ZrNi6Ge6 (P-31m), neutral Zr-on-Ge antisite (site 1 of 3), 39-atom cell, from the pure elements
functional: r²SCAN
E_form: 0.92 eV

orthorhombic Mg3O4Zn (Imm2), neutral copper interstitial defect, supercell size: 32 atoms, reference: pure elements
functional: HSE
remark: doubtful: it includes the strain energy of another functional's geometry
E_form: 5.57 eV

InNbO4 (Pnc2), neutral Nb interstitial, 24-atom cell, from the pure elements
functional: GGA-PBEsol
E_form: 2.29 eV

orthorhombic CLaSc (Pmmn), neutral missing carbon atom, supercell size: 36 atoms, reference: pure elements
functional: GGA-PBEsol
E_form: 1.13 eV